Simulation summary

## Pt3Zn2Ga (Cmmm)
r²SCAN results
ΔEf: -0.63 eV/atom

## Cu7F12Sr (Immm)
r2SCAN+U results
calculated width of the forbidden gap in the insulating spin sub-band: 1.59 eV